DFT results

r2SCAN gives Li2Hg2Te3 (space group Imm2) (temperature: 300, carriers: electrons, doping: 19) an electronic permittivity, as AMSET was given it of 8.8.